Calculated properties

dissociation of LuOF into LuO and F in the gas phase; ωB97M-V//ωB97X-D3(BJ) (remark: not checked against measurements); BDE at 0 K 5.79 eV
otherwise clean pseudomorphic Si₀.₅Ge₀.₅(001)-2×1 on Si (−2.0% in-plane strain), reaction SiCl3* → SiCl2* + Cl* (decomposition of an adsorbed fragment; the group's Cl moves to a surface Si atom that is two bonds from its site, and its Si atom bonds to a surface Ge atom that is two bonds from its site) at the two atoms of one dimer (Si-SiCl3 and Si-Cl), 2.36 nm² cell; HSE06-D3(BJ)//r2SCAN+rVV10 (remark: r2SCAN+rVV10 missed its lab check on barriers; a state with two lone dangling bonds may have a lower, spin-polarized form; one random arrangement of the alloy; the reference surface relaxed to a lower form); ΔE‡ 0.73 eV; backward reaction barrier 0.78 eV
layered hexagonal (held flat) Al0.67Sc0.33N with Lu on 8.33% of the cation sites, stress-free, one quasi-random Al28Sc16Lu4N48 cell; HSE06 on r2SCAN+rVV10 geometries (remark: this method missed its lab check); calculated energy gap (counting any defect levels) 2.4 eV
α-cristobalite SiO2(101) with 4.9 single silanols per nm², C atom (in C2H5S; bonded to 2 H, C and S) of the adsorbed product of the step OH* + EtSH → SEt* + H2O, coverage 0.61 per nm²; HSE06 ΔSCF on r2SCAN+rVV10 geometries (remark: its lab check passed, but had no case like this; the product may have lower forms); BE(C 1s) relative to E_vac of the surface prior to adsorption (single-line experimental calibration) 291.30 eV
a-GaZnO (Ga:Zn = 1:2), Zn atom (bonded to 4 O at 1.91 to 2.06 Å), defect-free, quenched sample 1; HSE06 on r2SCAN geometries (remark: such values missed their lab check; a learned potential made the glass); ⁶⁷Zn quadrupolar coupling constant C_Q 23.4 MHz
α-AlF₃, (112̄0) surface, reaction Al* + PMe3(g) → Al(PMe3)* at a top Al atom (originally bonded to 5 F), 1.39 nm² cell; RPBE//r2SCAN+rVV10 (remark: not checked against measurements); reaction energy of the ligand's uptake -0.74 eV
amorphous InGaZnO4 (cooled at 270 K/ps), O atom (bonded to 1 In and 3 Zn; 2.73 Å from the defect) at an O vacancy holding one H (charge +1; as H on metal; the missing O was bonded to 1 In and 3 Zn; nearest metals Zn at 1.9 Å, Zn at 1.9 Å, Zn at 2.3 Å, In at 2.4 Å and Ga at 3.6 Å); LAK on r2SCAN geometries (remark: such values missed their lab check; a learned potential made the glass); ¹⁷O quadrupole coupling constant (C_Q) 3.19 MHz
the Σ37 (750)[001] symmetric tilt grain boundary in fcc Rh; DFT-r2SCAN (remark: not checked against measurements); Griffith work of fracture to the crystal's plain, relaxed surfaces 3.95 J/m^2; ideal work of cleavage of the bulk crystal on the GB planes 5.45 J/m^2
reaction Mo(N(CH3)2)N* → MoN* + N(CH3)2* on Mo/N-terminated β-Mo2N(001); rev-vdW-DF2; Mo–N distance in the transition state, breaking bond 2.89 Å; magnitude of the TS imaginary frequency with the slab atoms held fixed 226 cm-1; net Bader charge of the adsorbate at the transition state -0.93 e; zero-point energy contribution to the forward activation barrier -0.05 eV
bare Si(100), with buckled dimers (p(2×2)) versus methylated amorphous SiO2 (a model of SiOCH), with 2.8 Si-CH3 and 1.4 OH per nm², initial uptake of SiH4 with no inhibitor, precursor at 10 Pa; transition-state theory on r2SCAN+rVV10 (no better than guessing on published processes) (remark: this method missed its lab check on sticking probabilities; first steps on ideal surfaces, not a film's selectivity; one patch of a glass that a learned potential made; the slab may have a lower form; this approach missed its lab check on selectivity); log10 S at 400 °C (S being the uptake rate on bare Si divided by that on SiOCH) 10.6; log10 S at 500 °C (S being the uptake rate on bare Si divided by that on SiOCH) 9.2; log10 S at 600 °C (S being the uptake rate on bare Si divided by that on SiOCH) 7.3
amorphous-phase ZrO₂, one Ne atom, at one cell's bottleneck, in a ring of 4 Zr and 4 O atoms, centred 0.75 Å from the nearest atom of the undisturbed glass, closest contact Ne to O 2.28 Å; transition-state theory on r2SCAN+rVV10 (remark: not checked against measurements; a learned potential made the glass; bonds of the glass change; uncertain by an order of magnitude or more; a real film may be far more permeable); log10 permeability coefficient (mol m⁻¹ s⁻¹ Pa⁻¹) for that cell at 25 °C, dilute gas -61.8; log10 permeability coefficient (mol m⁻¹ s⁻¹ Pa⁻¹) for that cell at 200 °C, dilute gas -44.2; log10 permeability coefficient (mol m⁻¹ s⁻¹ Pa⁻¹) for that cell at 400 °C, dilute gas -35.2
gaseous TiI⁺, triplet, cation of: titanium monoiodide; PBE0-D3(BJ)//ωB97X-D3(BJ) (remark: the singlet is spin-contaminated, so the true gap is probably about twice this); singlet–triplet electronic energy gap (ES − ET) 0.45 eV
Ru(0001) (clean surface), dicarbonyl(cyclopentadienyl)(ethyl)ruthenium adsorbed on a full inhibitor layer of aniline (bound by aniline → C6H6N* + ½ H2; 1.9 per nm²), less one molecule per cell,, 1.57 nm² cell; transition-state theory on r2SCAN+rVV10 (remark: not checked against measurements; with estimated vibrations); kB T² d ln k_des/dT for molecular desorption at 250 °C 3.22 eV; log10 of the attempt frequency for molecular desorption in s⁻¹ at 250 °C 19.9; log10 of the rate constant for non-dissociative desorption in s⁻¹ at 150 °C -18.5; log10 of the rate constant for non-dissociative desorption in s⁻¹ at 250 °C -11.2; log10 of the rate constant for non-dissociative desorption in s⁻¹ at 350 °C -6.2
CH₃N(C)CH₂(ads) → CH₂N(C)CH₂(ads) + H(ads) on Ni-terminated δ-Ni₂Si(100) (axes b < a < c); harmonic transition-state theory on r2SCAN+rVV10//rev-vdW-DF2 (remark: the same calculation in rev-vdW-DF2 missed its lab check on barriers); log10 of the forward rate constant in s⁻¹ at 200 °C 4.7; log10 of the forward rate constant in s⁻¹ at 300 °C 6.1; log10 of the forward rate constant in s⁻¹ at 400 °C 7.0; log10 of the reverse rate constant in s⁻¹ at 300 °C, per site at unit coverages 8.1
α-Ge; DFT-r2SCAN; Ge–Ge distance to the 4 nearest Ge neighbors 2.46 Å; Ge–Ge bond-stretching force constant (4 nearest Ge neighbours) 6.8 eV/Å²
HfWSi [Pnma], r2SCAN structure, axes b < a < c; PBEsol + Boltzmann transport with a constant relaxation time (remark: the same calculation in r2SCAN missed its lab check on Hall coefficients for a constant mean free path; a component's sign depends on the scattering that is assumed); initial slope dρ_H/dB of the ordinary Hall resistivity for B ∥ a at 295 K (negative if electron-like) -1.57 ×10⁻¹⁰ m³/C; normal Hall coefficient at 295 K (low field along b, negative for n-type conduction) -5.95 ×10⁻¹⁰ m³/C; initial slope dρ_H/dB of the ordinary Hall resistivity at 295 K for B ∥ c (negative if electron-like) -1.08 ×10⁻¹⁰ m³/C; direction-averaged ordinary low-field Hall coefficient RH at 295 K (negative for electrons) -2.87 ×10⁻¹⁰ m³/C
wurtzite AlN with 16.7% Y on the cation sublattice, (0001) film at -3% biaxial strain, one quasi-random Al40Y8N48 cell; DFT (LDA) (remark: not checked against measurements); κ⊥ (static, perpendicular to c, fixed strain) 9.36; ε33^S (static) 10.95
the reaction Ir(cyclo[CH2CHCHCHCHCH])(MeCp)* → Ir(MeCp)* + cyclo[CH2CHCHCHCHCH]* on Ir(211); harmonic transition-state theory on rev-vdW-DF2 (remark: this method missed its lab check on barriers; an earlier saddle may be higher); log10 of the reverse rate constant in s⁻¹ at 300 °C, per site at unit coverages 6.3
Si(100)-(2×1), with one NH2 and one H on each dimer, and every NH2 on the same side of the row, band of the twist of NH2 bonded to Hf and Si (one mode per cell) at the reacting site after the step N-H* + HfCl4 → N-HfCl3* + HCl, 1.2 nm² cell; DFT-PBEsol (remark: not checked against measurements; the product may have lower forms; rough, from few k-points); IR band intensity per simulation cell (sum over both field directions parallel to the surface) 6.8 km/mol
As≡O3 in place of •Si≡O3 near the {0001} 4H-SiC–SiO₂ interface, 4.6 Å into the amorphous SiO2 from interface 1, the Si face, (0001), of 4H-SiC against SiO2; DFT-HSE06 (remark: one site in one model); net spin moment of the cell at charge 0 0.00 μ_B; As–O bond length, the shortest bond of the As atom, in charge state 0 1.754 Å; IAO partial charge on As (charge state 0) 1.33 e
CsCl-type NiAl(110) / about 10 Å of melt-quenched W2N / CsCl-type NiAl(110) junction, mean of 3 small samples, listed from the bottom up, close-packed rows parallel; r2SCAN + Landauer transport (remark: this method missed its lab check on sharp joins of pure metals; a learned potential made the glass; the film has reacted with the leads); AR 2.97 fΩ m²
Mo(110) (clean surface), reaction Ru(tmm)(CO)3 → C7H5O3Ru* + H* (by C-H scission; Ru(tmm)(CO)3 = tricarbonyl(trimethylenemethane)ruthenium) at a full inhibitor layer of butylphosphonic acid (bound by BuPO3H2 → PC4H10O3* + ½ H2; 5.9 per nm²), 1.54 nm² cell, gas at 10 Pa; transition-state theory on optB88-vdW//r2SCAN+rVV10 (remark: not checked against measurements; from a constrained structure, not a true saddle; the final products' energy is unknown; with estimated vibrations); log10 of net reaction events per site per second at 150 °C, disregarding competing reactions -120.4; log10 of net reaction events per site per second at 250 °C, disregarding competing reactions -98.0; log10 of net reaction events per site per second at 350 °C, disregarding competing reactions -82.7
otherwise H-covered Si(001) with a (2×1) reconstruction, reaction Ge2H6(g) → GeH3* + GeH3* (dissociative adsorption; GeH3 goes to the Si atom and GeH3 to the Sb atom) at the two atoms of one dimer (bare Si and bare Sb), 2.36 nm² cell; r2SCAN+rVV10 (remark: other bonds change too; the surface rearranged as it relaxed); ZPVE correction to the barrier height, referenced to the path's starting point -0.06 eV; ZPE contribution to the saddle-point energy relative to the separated reactants -0.05 eV; zero-point correction to ΔE_rxn, from the separated reactants to the product 0.00 eV
4H-SiC [P63mc], B on C's site next to O on C's site, 4H polytype, charge 0, spin 1/2, on the hexagonal site of C and the quasi-cubic site of C, about Cs symmetry, nucleus: C with 4 Si at 1.87 to 1.89 Å, 4.62 Å from the atom with the most spin; DFT-HSE06; carbon-13 contact hyperfine coupling 16.7 MHz; ¹³C anisotropic hyperfine parameter b (A∥ = a + 2b) 1.71 MHz; spin density integrated over the atom's Voronoi cell 0.018 electrons; PAW-sphere s spin population of the atom 0.003 electrons; Np↑ − Np↓ in the atom's PAW sphere 0.009 electrons